First-principles data

## BaRh$_2$F$_{12}$ (No. 2)
r²SCAN+rVV10 results
K/G: 1.72
longitudinal sound velocity: 3.29 km/s
shear wave velocity: 1.88 km/s
mean sound velocity v$_m$: 2.09 km/s
Debye temperature θ$_D$: 262 K
κ$_{min}$: 0.70 W/(m·K)

## IrPd3Al4 (R3)
DFT (r2SCAN) results
L* value: 75
CIE 1976 a* coordinate: 2
CIELAB b*: 8
C* value in CIELAB color space: 9

## B1 CaPo
r²SCAN+rVV10 results
Po 6p orbital occupancy per atom: 5.4
occupied Po 6p band center relative to the valence band maximum: -1.74 eV

## LaScGa$_3$ (No. 63)
DFT (r2SCAN) results
L* value: 74
CIE 1976 a* coordinate: 2
CIELAB b*: 1
C* value in CIELAB color space: 3